Simulation summary

Crystal	Symmetry	Case	Method	Calculated band gap [eV]
YIn$_3$	-	film with its surfaces parallel to the (111) planes, slab thickness of about 11 Å	r2SCAN	0.00
HfZrO4	Pc	-	PBE0@PBE	6.46